Computed values

At the r2SCAN+D3(BJ) level, ordered Ta0.5Nb0.5OI2 (Cm, #8) (remark: doubtful: the cell and its end members may not have kept one structure) shows an energy of mixing from TaOI2 and NbOI2 in the C2/m structure of -1.797 meV/atom.